Relaxed structures from a DFT study of an O vacancy holding one H in amorphous In2O3 (in cells of 150 atoms)

They can include metastable forms and reference structures, such as a clean host or a free molecule. Learned potentials proposed many of the starting structures, and made any amorphous part.

A periodic cell (60 In and 90 O atoms), relaxed in r2SCAN:
150
Lattice="12.608 0 0 0 12.608 0 0 0 12.608" pbc="T T T"
O 5.628 8.254 0.07
O 10.993 7.31 0.245
In 7.586 9.28 0.253
O 9.433 0.311 0.495
O 2.333 3.184 0.542
O 4.25 11.228 0.526
In 11.919 5.399 0.606
In 11.044 1.67 0.811
O 6.744 0.829 0.943
O 4.144 5.418 0.868
O 2.916 8.21 1.034
In 10.52 11.23 1.127
In 6.04 6.423 1.156
O 8.236 6.769 1.197
In 4.569 3.325 1.537
O 12.068 3.355 1.524
O 12.121 12.586 1.468
O 9.25 9.604 1.574
In 8.552 4.655 1.651
In 4.59 9.425 1.713
O 1.135 5.757 1.834
O 1.781 10.994 1.817
O 9.426 2.703 1.925
O 6.618 10.14 1.87
In 1.155 9.022 1.99
In 5.35 12.318 2.035
In 10.078 7.708 2.11
O 6.463 4.49 2.205
In 8.306 0.979 2.366
In 1.401 3.588 2.385
In 3.15 6.451 2.439
O 10.977 5.765 2.508
O 4.432 1.579 2.681
O 5.065 7.506 2.789
O 11.985 8.476 2.911
O 9.631 11.929 3.105
In 0.913 12.298 3.1
O 4.345 10.889 3.218
In 10.817 3.756 3.303
O 3.241 4.377 3.255
In 8.117 10.377 3.326
O 1.426 1.699 3.434
O 6.996 12.403 3.526
O 1.94 7.775 3.603
In 0.191 6.376 3.689
O 8.899 4.783 3.765
O 9.378 8.223 4.042
O 0.101 4.168 4.131
O 7.749 2.451 4.418
In 6.791 4.369 4.381
O 12.247 11.134 4.365
In 3.449 1.552 4.511
O 10.864 1.979 4.477
In 5.66 7.975 4.816
O 6.869 9.795 4.833
In 11.356 9.071 4.883
O 2.261 12.174 4.889
In 10.569 12.317 5.04
O 7.095 6.376 5.099
In 9.343 6.385 5.146
In 0.355 2.298 5.241
In 4.097 11.118 5.232
In 6.834 0.811 5.329
O 5.173 3.425 5.321
O 11.46 6.892 5.254
In 3.347 4.649 5.434
O 4.839 0.43 5.627
O 1.501 5.902 5.566
O 4.225 6.528 5.567
O 4.009 9.117 5.607
In 2.395 7.811 5.719
O 9.917 10.366 5.75
In 9.332 2.654 5.782
O 2.4 2.714 5.879
O 8.867 0.471 6.03
O 10.253 4.575 6.162
O 0.629 9.167 6.175
In 0.825 11.384 6.215
O 12.269 0.562 6.273
In 12.374 5.396 6.649
In 7.965 9.935 6.586
O 0.066 3.335 7.041
O 6.362 8.446 6.99
O 7.369 4.435 7.07
In 6.817 6.458 7.29
O 6.667 1.433 7.411
O 8.977 6.703 7.361
O 4.122 11.081 7.433
In 5.656 3.31 7.461
O 3.789 4.358 7.583
O 9.466 2.47 7.898
In 4.579 9.138 7.853
O 7.103 11.425 7.892
O 12.05 7.023 7.977
O 2.757 8.006 7.955
In 5.188 0.074 8.108
In 9.299 4.654 8.117
In 8.607 0.458 8.188
In 11.584 1.998 8.243
In 2.132 3.095 8.167
O 1.257 10.983 8.176
In 0.755 8.894 8.395
O 8.832 9.411 8.383
O 10.734 0.142 8.519
O 1.414 5.174 8.523
In 10.242 7.98 8.524
O 3.373 1.189 8.634
In 3.312 6.075 8.739
O 5.417 6.531 8.855
O 0.784 1.817 9.264
O 11.124 4.144 9.276
O 11.527 9.538 9.332
O 5.555 3.082 9.486
In 1.773 12.504 9.464
In 12.472 5.823 9.797
O 5.495 9.401 9.788
In 7.587 10.258 9.753
O 8.477 4.863 10.04
In 10.968 11.494 10.112
O 8.736 12.106 10.089
O 5.452 0.139 10.276
O 10.594 6.942 10.308
O 0.819 7.766 10.295
O 2.718 3.467 10.386
In 4.203 1.885 10.646
In 5.782 7.42 10.719
O 3.503 6.673 10.847
In 9.953 3.402 10.879
O 2.839 10.321 10.884
O 0.261 11.948 10.879
In 6.728 3.832 10.955
O 7.911 8.256 11.007
O 8.206 2.337 11.205
In 4.84 10.958 11.194
O 2.468 0.711 11.425
In 1.078 2.447 11.381
In 11.668 8.656 11.38
O 11.585 2.2 11.5
O 0.597 4.951 11.602
In 8.933 6.46 11.554
In 2.375 8.378 11.564
O 6.971 10.904 11.677
In 7.708 0.36 11.75
O 6.689 5.759 11.804
O 10.489 10.359 11.825
In 2.807 4.912 11.918
O 5.154 3.019 12.179
In 1.661 11.441 12.374
O 9.846 4.739 12.536
O 0.682 9.371 12.558

A periodic cell (1 H, 60 In and 89 O atoms, charge +1), relaxed in r2SCAN:
150
Lattice="12.608 0 0 0 12.608 0 0 0 12.608" pbc="T T T"
In 7.436 9.35 0.14
O 9.412 0.178 0.534
O 2.318 2.976 0.455
O 11.634 7.441 0.509
O 4.125 11.266 0.486
In 12.066 5.36 0.63
In 11.041 1.54 0.74
O 6.728 0.935 1.005
O 4.132 5.404 0.986
In 6.013 6.425 1.089
O 8.287 6.753 1.074
O 2.808 8.11 1.109
In 10.586 11.052 1.239
O 9.082 9.543 1.412
O 12.059 3.259 1.462
O 12.128 12.494 1.46
In 4.647 3.252 1.609
In 8.608 4.651 1.581
In 4.467 9.42 1.678
O 6.505 10.279 1.749
O 9.439 2.675 1.865
O 1.224 5.569 1.945
In 0.873 8.876 1.856
In 10.099 7.73 2.009
O 1.79 10.771 1.991
In 5.396 12.273 2.023
O 6.517 4.485 2.146
In 1.418 3.386 2.3
In 8.346 0.939 2.373
O 11.024 5.764 2.515
In 3.154 6.417 2.58
O 5.191 7.62 2.637
O 11.571 9.295 2.6
O 4.444 1.462 2.681
O 9.616 11.837 3.129
In 0.848 12.143 3.127
In 10.809 3.662 3.228
O 3.254 4.011 3.197
In 8.039 10.346 3.229
O 4.341 10.852 3.194
O 1.358 1.544 3.425
O 7.014 12.376 3.529
O 1.538 7.786 3.565
O 8.92 4.792 3.722
In 0.192 6.119 3.768
O 9.348 8.177 3.942
O 0.078 4.015 4.091
In 6.833 4.361 4.315
O 7.791 2.452 4.39
In 3.367 1.426 4.452
O 10.824 1.919 4.484
O 12.214 11.167 4.537
O 3.903 6.451 4.653
In 5.694 7.929 4.665
In 11.323 9.128 4.759
O 6.872 9.731 4.783
O 2.238 12.093 4.933
O 7.033 6.348 5.117
In 9.397 6.397 5.092
In 10.496 12.29 5.078
In 0.329 2.235 5.229
O 11.49 7.002 5.188
In 4.041 10.979 5.175
In 6.795 0.856 5.274
O 5.235 3.434 5.288
In 3.32 4.542 5.301
O 4.831 0.325 5.58
O 1.456 5.822 5.614
In 2.266 7.797 5.602
O 4.05 8.921 5.57
O 2.377 2.66 5.806
In 9.345 2.675 5.791
O 9.889 10.318 5.769
O 8.8 0.482 6.03
O 10.286 4.625 6.148
O 0.67 9.191 6.232
In 0.821 11.384 6.327
O 12.245 0.562 6.351
In 7.986 9.928 6.565
In 12.371 5.349 6.77
O 6.479 8.46 7.018
O 0.039 3.269 7.055
O 7.438 4.42 7.064
In 6.906 6.454 7.305
O 3.955 10.95 7.322
O 6.601 1.44 7.417
In 5.634 3.349 7.4
O 3.777 4.459 7.417
O 9.024 6.76 7.366
In 5.063 0.003 7.831
In 4.583 9.026 7.77
O 6.98 11.398 7.814
O 9.555 2.45 7.902
O 2.743 7.907 7.853
O 12.034 6.985 8.042
In 2.104 3.081 8.068
In 9.348 4.644 8.115
In 8.494 0.515 8.15
In 11.652 1.741 8.17
O 3.517 1.469 8.29
O 1.19 11.037 8.335
In 0.836 8.862 8.409
O 10.604 12.596 8.434
O 1.397 5.099 8.548
O 9.023 9.673 8.495
In 10.246 7.988 8.576
In 3.272 6.021 8.732
O 5.343 6.635 8.7
O 0.857 1.643 9.18
O 11.135 4.271 9.292
O 11.621 9.479 9.326
In 2.202 12.503 9.344
O 5.58 3.407 9.435
O 5.44 9.35 9.69
In 7.411 10.254 9.652
In 10.482 11.176 9.841
In 12.511 5.808 9.879
O 4.324 12.398 9.92
O 8.475 4.9 10.011
O 8.546 12.164 10.04
O 2.752 3.25 10.321
O 0.867 7.697 10.305
In 4.441 1.938 10.412
O 10.569 7.069 10.47
In 5.702 7.39 10.636
H 6.185 1.112 10.804
O 3.55 6.505 10.837
In 10.062 3.488 10.91
O 7.805 8.293 10.906
O 2.837 10.067 10.906
In 6.794 3.832 10.997
In 4.752 10.799 11.158
In 1.049 2.37 11.327
O 1.773 0.33 11.386
O 11.559 2.088 11.415
In 11.752 8.674 11.399
O 8.335 2.506 11.46
In 8.809 6.472 11.474
O 0.683 4.828 11.598
In 2.399 8.18 11.631
O 6.815 10.989 11.562
O 6.645 5.797 11.748
In 7.709 0.472 11.803
O 10.624 10.426 11.769
In 3.066 4.643 11.91
O 4.996 3.239 12.122
O 9.967 4.887 12.513
O 0.758 9.511 12.453
O 5.508 8.301 12.568
In 1.961 11.29 12.581

A periodic cell (1 H, 60 In and 89 O atoms, charge +1), relaxed in HSE06:
150
Lattice="12.608 0 0 0 12.608 0 0 0 12.608" pbc="T T T"
In 7.438 9.347 0.124
O 2.262 2.975 0.45
O 9.414 0.19 0.515
O 11.536 7.414 0.463
O 4.14 11.247 0.474
In 12.058 5.37 0.645
In 11.03 1.56 0.761
O 6.733 0.887 0.983
O 4.115 5.394 0.994
In 6.008 6.406 1.08
O 8.283 6.737 1.071
O 2.824 8.124 1.126
In 10.567 11.061 1.216
O 9.077 9.549 1.405
O 12.043 3.271 1.491
O 12.068 12.513 1.502
In 4.639 3.26 1.618
In 8.611 4.656 1.599
In 4.506 9.407 1.663
O 6.514 10.289 1.725
O 9.422 2.667 1.894
In 0.911 8.924 1.898
O 1.225 5.57 1.971
In 10.094 7.73 1.999
O 1.769 10.828 1.973
In 5.382 12.272 2.015
O 6.52 4.484 2.155
In 8.341 0.916 2.332
In 1.405 3.392 2.309
O 11.037 5.768 2.526
In 3.145 6.428 2.572
O 5.212 7.611 2.629
O 11.584 9.281 2.586
O 4.434 1.457 2.665
O 9.594 11.834 3.119
In 0.812 12.164 3.125
In 10.809 3.669 3.241
O 3.247 3.964 3.201
In 8.017 10.37 3.208
O 4.364 10.83 3.183
O 1.339 1.546 3.434
O 7.01 12.406 3.521
O 1.53 7.791 3.571
O 8.93 4.803 3.727
In 0.192 6.123 3.781
O 9.374 8.146 3.933
O 0.071 4.021 4.106
In 6.84 4.386 4.318
In 3.35 1.423 4.431
O 10.827 1.933 4.503
O 7.78 2.496 4.465
O 12.199 11.168 4.534
O 3.878 6.443 4.62
In 5.698 7.925 4.649
In 11.291 9.125 4.728
O 6.912 9.696 4.764
O 2.235 12.078 4.916
O 7.027 6.356 5.132
In 9.421 6.393 5.101
In 10.482 12.288 5.064
In 0.334 2.248 5.239
O 11.501 7.017 5.191
In 4.039 10.981 5.154
In 6.798 0.872 5.273
O 5.248 3.503 5.312
In 3.324 4.54 5.302
O 4.83 0.336 5.549
O 1.456 5.831 5.627
In 2.271 7.8 5.597
O 4.06 8.915 5.552
O 2.385 2.661 5.794
In 9.359 2.681 5.805
O 9.881 10.319 5.752
O 8.802 0.484 6.027
O 10.29 4.631 6.169
O 0.698 9.196 6.24
O 12.256 0.559 6.34
In 0.822 11.376 6.309
In 7.988 9.934 6.558
In 12.383 5.348 6.784
O 6.484 8.475 7.025
O 0.051 3.27 7.067
O 7.437 4.457 7.129
In 6.924 6.481 7.314
O 4.01 10.95 7.285
O 6.587 1.442 7.41
In 5.651 3.376 7.408
O 3.771 4.454 7.432
O 9.037 6.77 7.364
In 5.05 0.021 7.814
O 2.764 7.91 7.849
In 4.592 9.032 7.759
O 6.996 11.404 7.8
O 9.57 2.447 7.9
O 12.041 6.977 8.046
In 8.496 0.513 8.14
In 11.66 1.717 8.145
In 2.106 3.087 8.083
In 9.352 4.65 8.133
O 3.481 1.45 8.292
O 1.231 11.041 8.309
In 0.844 8.868 8.401
O 9.022 9.66 8.496
O 10.6 12.6 8.451
O 1.411 5.099 8.575
In 10.259 7.984 8.576
In 3.281 6.032 8.73
O 5.357 6.631 8.711
O 0.839 1.647 9.187
O 11.122 4.3 9.32
O 11.627 9.481 9.315
In 2.189 12.524 9.329
O 5.585 3.369 9.441
In 7.404 10.251 9.628
O 5.446 9.347 9.681
In 10.469 11.157 9.825
In 12.519 5.82 9.885
O 4.311 12.398 9.909
O 8.48 4.9 10.029
O 8.541 12.156 10.024
O 2.74 3.214 10.349
O 0.87 7.719 10.295
In 4.441 1.933 10.423
O 10.559 7.085 10.459
In 5.715 7.388 10.636
H 6.168 1.089 10.808
O 3.54 6.487 10.843
In 10.057 3.492 10.919
O 7.804 8.276 10.915
O 2.866 10.022 10.941
In 6.789 3.832 10.994
In 4.759 10.804 11.139
In 1.051 2.318 11.337
O 1.747 0.279 11.374
O 8.326 2.497 11.423
In 11.757 8.672 11.398
O 11.569 2.126 11.458
In 8.821 6.466 11.483
O 6.82 10.971 11.535
O 0.694 4.909 11.624
In 2.395 8.147 11.646
O 6.636 5.785 11.747
In 7.709 0.469 11.779
O 10.667 10.441 11.756
In 3.03 4.632 11.919
O 4.987 3.227 12.136
O 9.951 4.866 12.529
O 0.77 9.463 12.48
O 5.528 8.281 12.57
In 1.989 11.246 12.558
